Calculations on infinite-layer LaNiO₂ ((100) plane strained biaxially by -1%) with WC yield a net magnetic moment μ of 0.00 Bohr magnetons per atom. Calculations on dicobalt silicide (#225) ((001) plane strained biaxially by +1%) with DFT-LDA (remark: doubtful) yield a net magnetic moment μ of 0.13 Bohr magnetons per atom. Calculations on BaCoCu₂O₄ (#123) (using the SrCoCu₂O₄ cell parameters) with PBEsol+SOC yield a net magnetic moment μ of 0.22 Bohr magnetons per atom. Calculations on CaMgVI₆ (#149) ((0001) plane strained biaxially by +2%, remaining dimensions unchanged) with DFT-LDA yield a net magnetic moment μ of 0.33 Bohr magnetons per atom. With vdW-DF-C09, we obtain for ordered Zr₀.₅Ti₀.₅Cl₃ (#225) (remark: not the ground state) a net magnetic moment μ of 0.24 Bohr magnetons per atom. As measured, MnNiO3 (R-3) has a saturation moment per atom of 0.088 μB (298 K, room temperature, not ground state). With r²SCAN+SOC, we obtain for ilmenite-type MnNiO3 (R-3) a net magnetic moment μ of 0.20 Bohr magnetons per atom. With HSE12s, we obtain for Mn₂ZnGaGe₂ (#63) a net magnetic moment μ of 1.36 Bohr magnetons per atom. With N12, we obtain for VPb2I6 (C2/m) (on the lattice of VSn2I6) a net magnetic moment μ of 0.33 Bohr magnetons per atom.